[HSE06] theta-aluminium oxide, vacancy–Mg complex (VO–MgAl), charge 0, spin 1/2, on the O site with 3 Al at a mean 1.83 Å and the Al site with 6 O at a mean 1.93 Å, about C1 symmetry, nucleus: O with 3 Al at 1.74 to 1.89 Å, 1.74 Å from the atom with the most spin, the higher in isotropic coupling's size of 2 such (remark: this charge is never the stable one): ¹⁷O HFC principal value A_ii (lowest in magnitude) = -25.8 MHz, ¹⁷O HFC principal value A_ii (second largest in magnitude) = -26.3 MHz, ¹⁷O principal hyperfine coupling constant (largest in magnitude) = -45.6 MHz, core contribution to the ¹⁷O Fermi contact term = 4.62 MHz